Crystal & Space group & Case & Functional & Remark & Result \\
\hline
ZnCd4In2S8 & I-4m2 & - & GGA-PBEsol & - & volume 24 Å³ per atom \\
trigonal HfW₂O₈ & P3̄m1 & - & HSE06+D3 & without LO-TO splitting & top optical phonon 1082 cm⁻¹ \\
rhombohedral Ga₄PN₃ & R3m & - & r²SCAN & - & volume 13 Å³ per atom \\
alpha-BaHfP₂O₈ & - & - & r²SCAN & - & volume 15 Å³ per atom \\
rhombohedral ZrSn₂S₆ & R3̄ & - & MACE-MPA-0+D3(BJ) (machine-learned potential) & - & volume 22 Å³ per atom \\
Ca4SSe3 & Cmmm & -2.4% biaxial strain in the (001) plane & r²SCAN & - & lattice constant a 8.112 Å; lattice constant b 11.47 Å; lattice constant c 4.217 Å; density 3.634 g/cm³; mean distance to the nearest neighbour 2.858 Å; shortest distance from Ca to its first shell of neighbours 2.828 Å \\
CdGa4Sb4Se & R3m & - & BLYP+D3 & doubtful: it includes the strain energy of another functional's geometry & energy of formation -0.3 eV per atom \\
tetragonal NbRu₄Zn₂Ge & P4/mmm & - & r²SCAN & - & density of states within about 0.2 eV of the Fermi level 0.752 states/eV per atom \\